orthorhombic LaGaO3 (Pnma), La on Ga's site; r2SCAN with HSE06 band edges; number of unpaired electrons (q = +1): 1; number of unpaired electrons (q = 0): 0.00
scheelite ScVO₄, vanadium antisite on the Sc site; r2SCAN with HSE06 band edges; number of unpaired electrons (q = +2): 0.00; number of unpaired electrons (q = +1): 1; number of unpaired electrons (q = 0): 2; number of unpaired electrons (q = -1): 3
K2Zr(BO3)2 (R-3m), B vacancy; r2SCAN with HSE06 band edges; number of unpaired electrons (q = +2): 1; number of unpaired electrons (q = +1): 0.00; number of unpaired electrons (q = -1): 0.00; number of unpaired electrons (q = -2): 1; number of unpaired electrons (q = -3): 0.00
Sr2(NO3)(OH)3 (P-62m), La on Sr's site; r2SCAN with HSE06 band edges (remark: further charges may be stable); number of unpaired electrons (q = +1): 0.00; number of unpaired electrons (q = 0): 1
Sc4In2O9 (P-3c1), Cr on Sc's site, site 4d at 1/3 2/3 0.31; r2SCAN with HSE06 band edges; number of unpaired electrons (q = +3): 0.00; number of unpaired electrons (q = +2): 1; number of unpaired electrons (q = +1): 2; number of unpaired electrons (q = 0): 3; number of unpaired electrons (q = -1): 4
Ba3In2P4 (C2/c), La on Ba's site, site 4e at 0 0.1 0.25; r2SCAN+rVV10 with HSE06 band edges; number of unpaired electrons (q = +1): 0.00; number of unpaired electrons (q = 0): 1
ordered inverse spinel Zn₂TiO₄, Ti antisite on the Zn site (TiZn), position 4a, x/a = 0, y/b = 0.24, z/c = 0; r2SCAN with HSE06 band edges (remark: further charges may be stable); number of unpaired electrons (q = +2): 0.00; number of unpaired electrons (q = +1): 1
AgCu2TaSe4 (P-42m), V on Ta's site; r2SCAN+rVV10 with HSE06 band edges; number of unpaired electrons (q = 0): 0.00; number of unpaired electrons (q = -1): 1
rock-salt AlN, C-for-N substitution (CN); r2SCAN with HSE06 band edges (remark: further charges may be stable); number of unpaired electrons (q = +1): 2; number of unpaired electrons (q = 0): 1; number of unpaired electrons (q = -1): 0.00
Br2 La1 S2 Sb1 (#14), Zr-for-La substitution (ZrLa), Wyckoff position 4e at (0.38, 0.62, 0.26); r2SCAN+rVV10 with HSE06 band edges; number of unpaired electrons (q = +1): 0.00; number of unpaired electrons (q = 0): 1; number of unpaired electrons (q = -1): 0.00
ordered Mg₀.₂₅Cd₀.₇₅O (#215), Cd vacancy defect (VCd); r2SCAN with HSE06 band edges; number of unpaired electrons (q = +3): 1; number of unpaired electrons (q = +2): 2; number of unpaired electrons (q = +1): 1; number of unpaired electrons (q = 0): 0.00; number of unpaired electrons (q = -1): 1; number of unpaired electrons (q = -2): 0.00
B1 Ba1 F2 Ga1 O3 (#176), Si-for-Ga substitution (SiGa); r2SCAN with HSE06 band edges; number of unpaired electrons (q = +1): 0.00; number of unpaired electrons (q = 0): 1; number of unpaired electrons (q = -1): 0.00
Mg2Ge3O8 (C2/m), Ge vacancy, site 2a at 0 0 0; r2SCAN with HSE06 band edges; number of unpaired electrons (q = -3): 1; number of unpaired electrons (q = -4): 0.00
2H-ZnSe, Zn antisite on the Se site (ZnSe); r2SCAN with HSE06 band edges; number of unpaired electrons (q = +2): 0.00; number of unpaired electrons (q = +1): 1; number of unpaired electrons (q = 0): 0.00; number of unpaired electrons (q = -1): 1
Ba₂CaWO₆ (barium calcium tungsten oxide) (#87), La-for-Ba substitution (LaBa); r2SCAN with HSE06 band edges (remark: further charges may be stable); number of unpaired electrons (q = +1): 0.00; number of unpaired electrons (q = 0): 1
fluorite CaF₂, Y-for-Ca substitution (YCa); r2SCAN with HSE06 band edges (remark: further charges may be stable); number of unpaired electrons (q = +1): 0.00; number of unpaired electrons (q = 0): 1
Ba1 P2 Si2 (#105), P vacancy defect (VP); r2SCAN with HSE06 band edges; number of unpaired electrons (q = +1): 0.00; number of unpaired electrons (q = 0): 1; number of unpaired electrons (q = -1): 0.00
Br7 S1 Ta3 (#8), O-for-Br substitution (OBr), at (0.18, 0.25, 0.27) on the 4b Wyckoff position; r2SCAN+rVV10 with HSE06 band edges; number of unpaired electrons (q = +1): 0.00; number of unpaired electrons (q = 0): 1; number of unpaired electrons (q = -1): 0.00
Nb2S9 (P-1), As on S's site, site 2i at 0.01 0.58 0.79; r2SCAN+rVV10 with HSE06 band edges; number of unpaired electrons (q = 0): 1; number of unpaired electrons (q = -1): 0.00
CaAl₂Te₄ (calcium aluminum telluride) (#125), F-for-Te substitution (FTe); r2SCAN+rVV10 with HSE06 band edges; number of unpaired electrons (q = +1): 0.00; number of unpaired electrons (q = 0): 1; number of unpaired electrons (q = -1): 0.00
Lu1 Mo1 Na2 O8 P1 (#73), Lu antisite on the Na site (LuNa); r2SCAN with HSE06 band edges (remark: further charges may be stable); number of unpaired electrons (q = +2): 0.00; number of unpaired electrons (q = +1): 1; number of unpaired electrons (q = 0): 2
Ba1 H1 I1 O1 (#62), I vacancy defect (VI); r2SCAN+rVV10 with HSE06 band edges; number of unpaired electrons (q = +1): 0.00; number of unpaired electrons (q = 0): 1; number of unpaired electrons (q = -1): 0.00
KNbS₂ (potassium niobium sulfide) (#194), F-for-S substitution (FS); r2SCAN with HSE06 band edges; number of unpaired electrons (q = +1): 0.00; number of unpaired electrons (q = 0): 1
polar orthorhombic HfO₂ (#29), Co at an interstitial site (Coᵢ); r2SCAN with HSE06 band edges (remark: further charges may be stable); number of unpaired electrons (q = +3): 0.00; number of unpaired electrons (q = +1): 2; number of unpaired electrons (q = 0): 1; number of unpaired electrons (q = -1): 0.00